DFT results

B substituting for Si at the (131) twin boundary in C54 TiSi2, 2.74 solute atoms per nm², with a the shortest axis and c the longest by r2SCAN meta-GGA -> minimum B-Si distance 2.05 Å, minimum B-Ti distance 2.40 Å, Q$_{Bader}$ of solute B -1.58 e, grain boundary expansion relative to the clean boundary, measured along the boundary normal -0.15 Å
SiTi (Pnma), boron in an interstitial position, most stable site, B next to 2 Si and 4 Ti by r2SCAN meta-GGA -> minimum B-Si distance 1.99 Å, minimum B-Ti distance 2.08 Å, separation of the boron atom from the closest ideal B-neighboring titanium lattice site 1.85 Å